{"compound": "Ti₂Pt₂Pd", "space_group": "P4/mbm", "system": "neutral H in an interstitial position, 30-site supercell", "method": "DFT (LDA)", "mean density of states in a window of roughly ±0.4 eV centred on EF [states/eV per atom]": 0.773}
{"compound": "GeSi8C", "space_group": "R3m", "method": "DFT-r2SCAN", "mean density of states in a window of roughly ±0.4 eV centred on EF [states/eV per atom]": 0.055}
{"compound": "AuAl", "space_group": "I4/mcm", "system": "substitutional Si impurity at the Al site, 1 out of 16", "method": "DFT-PBEsol", "mean density of states in a window of roughly ±0.4 eV centred on EF [states/eV per atom]": 0.259}
{"compound": "RuSb", "space_group": "Pnma", "system": "(010) surface, 5.7 Å film", "method": "DFT-r2SCAN", "mean density of states in a window of roughly ±0.4 eV centred on EF [states/eV per atom]": 1.086}